{"compound": "TiCoAs", "space_group": "Pnma", "system": "(010) surface, 7.3 Å film", "method": "DFT-LDA", "work function [eV]": 4.39}
{"compound": "BaPbHfNbO₆", "space_group": "F-43m", "method": "MACE-MPA-0 (machine-learned potential)", "V/N [Å³ per atom]": 14.5}
{"compound": "Sc₃NiPtCu₃", "space_group": "P-62c", "method": "GGA-PBEsol", "V/N [Å³ per atom]": 16.0}
{"compound": "AcLaS₄", "space_group": "Cm", "system": "(010) slab, 12.9-Å-thick slab", "method": "HISS+SOC", "VBM depth below vacuum [eV]": 5.42}